DFT results

| crystal | symmetry | system | lab value | method | remark | surface energy σ [J m-2] |
|---|---|---|---|---|---|---|
| AsLa2Pd | Cmcm | (001) surface, 6.5 Å film | - | DFT-PBEsol | - | 1.2 |
| SSn | P4/nmm | (001) surface, 5.7 Å film | - | DFT-HSE06 | doubtful: it includes the strain energy of another functional's geometry | 0.0 |
| GeScZr | P4/nmm | (001) surface, 22.5 Å film | - | PET-OMAD-S (machine-learned potential) | - | 0.9 |
| Ni2AlP | P21/c | (001) surface, 7.8 Å film | - | MACE-MPA-0 (machine-learned potential) | - | 1.8 |
| Ag4SiSe4 | Cm | (010) surface, 8.8 Å film | - | r²SCAN+D3(BJ) | doubtful: it includes the strain energy of another functional's geometry | 0.4 |
| Nb5W2 | I4/mmm | (100) surface, 8.0 Å film | - | r²SCAN+SOC | doubtful: it includes the strain energy of another functional's geometry | 3.0 |
| AlCu3Ni4 | I4/mmm | (100) surface, 5.4 Å film | - | DFT-HSE06 | doubtful: it includes the strain energy of another functional's geometry | 1.9 |
| CY2 | Fd-3m | (001) surface, 5.1 Å film | - | DFT-PBEsol | - | 1.0 |
| AuPdPt4 | P4/mmm | (101) surface, 10.8 Å film | - | DFT-PBEsol | - | 1.9 |
| CoYb3 | Pnma | (100) surface, 14.3 Å film | - | DFT-r2SCAN | doubtful | 1.1 |
| AlCu2 | P-3m1 | (10-10) surface, 10.7 Å film | - | MS-B86bl | doubtful: it includes the strain energy of another functional's geometry | 1.7 |
| O6SrV2 | C2/c | (001) surface, 8.4 Å film | - | vdW-DF2 | doubtful: it includes the strain energy of another functional's geometry | 0.4 |
| CS2Se3Y6 | C2/m | (100) surface, 9.5 Å film | - | DFT-PBEsol | - | 1.3 |
| BiMoTi4 | C2/m | (010) surface, 5.1 Å film | - | DFT-r2SCAN | - | 1.9 |
| LiPdScSn | F-43m | (110) surface, 6.8 Å film | - | DFT (LDA) | doubtful: it includes the strain energy of another functional's geometry | 1.5 |
| Hf2NbC3 | P-3m1 | (10-10) surface, 8.4 Å film | - | DFT-HSE06 | doubtful: it includes the strain energy of another functional's geometry | 3.8 |
| CoGe2Ti | P4/nmm | (100) surface, 5.5 Å film | - | DFT-r2SCAN | - | 1.9 |
| Mg2YAu | Cmcm | (110) surface, 12.1 Å film | - | optB86b-vdW | doubtful: it includes the strain energy of another functional's geometry | 1.2 |
| F8MgY2 | C2/m | (001) surface, 12.9 Å film | - | r²SCAN+D3(BJ)+SOC | doubtful: it includes the strain energy of another functional's geometry | 0.9 |
| 3R-CaGe2 | - | (11-20) surface, 3.9 Å film | - | DFT-r2SCAN | - | 0.8 |
| Fe | R-3m | (0001) surface, 13.5 Å film | Fe (Im-3m): mean surface energy 1.95 J/m² | EAM (force field) | - | 1.4 |
| As2AuIn | C2/m | (010) surface, 3.7 Å film | - | DFT-r2SCAN | - | 0.5 |
| Au2Pd6Pt | C2/m | (100) surface, 16.7 Å film | - | DFT-PBEsol | - | 1.8 |
| ordered GaP0.75Sb0.25 | I-42m | (100) surface, 8.4 Å film | - | optPBE-vdW | doubtful: it includes the strain energy of another functional's geometry | 1.0 |